Q: What does TASK give for CoNi3Pd2 (P3m1) (on the lattice of CoNi3Cu2)?
A: The theoretical band gap is 0.00 eV.